Computed values

1. GeS2 with an amorphous structure, reaction Ge-S + H2 → Ge-H + H-S of one molecule with one Ge-S bond, at one 2.22 Å bond picked as typical, with the attacked Ge bonded to 4 S, and the leaving S to 2 Ge at an angle of 106° to the bond, in the product: r2SCAN+rVV10 (remark: a learned potential made the glass) Ge···S separation of the attacked centre and the leaving atom 3.37 Å, internuclear distance r between the target germanium and the molecule's hydrogen atom that attacks it 1.52 Å, distance between the attacking H of the molecule and the transferred H 2.66 Å, distance between the leaving S and the transferred H 1.35 Å